Calculated properties

Formula, Theory, Remark, Distance to the nearest Co atom (at the easiest hop's saddle) [Å], Height above the clean surface's outermost atom (at the easiest hop's saddle) [Å], Bader charge (at the easiest hop's saddle) [e], Magnitude of its Hirshfeld spin moment (at the easiest hop's saddle) [μB]
B adatom on Co(0001), RPBE, -, 1.86, 1.18, -0.16, 0.15
single Mo adatom on a single pseudomorphic layer of Co on Cu(111), GGA-PBEsol, the added element's arrangement is assumed, 2.11, 1.40, 0.46, 0.62